[r2SCAN+rVV10] CaMn2F6 (space group P42/mnm): net magnetic moment μ = 0.00 μB per atom
[r²SCAN] Na2Hg2Se3 (space group C2/c, no. 15): net magnetic moment μ = 0.00 μB per atom
[r²SCAN] CaHfN2 (space group R-3m, no. 166): net magnetic moment μ = 0.00 μB per atom
[r²SCAN] V6CrGa (space group I4/mmm, no. 139) (remark: the magnetic order is undecided): net magnetic moment μ = 0.00 μB per atom